Simulation summary

the Ca4Zn3In (1 0 0) surface [I4/mmm] (film 7.8 angstroms in thickness) was studied in LDA, where its workfunction equals 2.58 eV.
Within r2SCAN, a neutral As vacancy (site 3 of 3) in Ba2MgCu3As4 [P-4m2] (30-atom cell, from the pure elements) is found to have a formation energy E_f of 3.15 eV.
Within r2SCAN, the (0001) surface of TaSn2 [P6222] (12.3 Å film) is found to have an E_surf of 1.30 J/m2.
Within PBEsol+DMFT, TaNb2Ge2 [P4/mbm] is found to have a largest persistent d-electron local moment in the paramagnet of 0.092 μ_B, a maximum short-time (τ = 0) d-shell moment of 1.717 μ_B and a quasiparticle mass renormalization of 1.055.
Within HSE06, the BaBe2N2 (1 0 1) surface [I4/mcm] (film 7.0 angstroms in thickness) is found to have an electron affinity (EA) of 1.45 eV.
Within OFR2, Cd4TeS2Se [Cm] is found to have a V/N of 27.9 Å^3/atom.
The neutral V_Cd defect in a sheet of cadmium iodide (36 atoms/cell) was studied in PBEsol (remark: doubtful: the moment doesn't fit the electron count, so bands are partly filled on this k-mesh), where its net spin magnetic moment per cell equals 1.75 μ_B and its largest local magnetic moment (spin contribution) equals 0.129 μ_B.
The neutral V_Se defect in TaNb4Se2S2 [C2/m] (27 atoms/cell) was studied in r2SCAN, where its avg. 1NN radial relaxation around the defect (+ outward, − inward) equals 0.010 Å and its maximum change in position of a host atom equals 0.097 Å.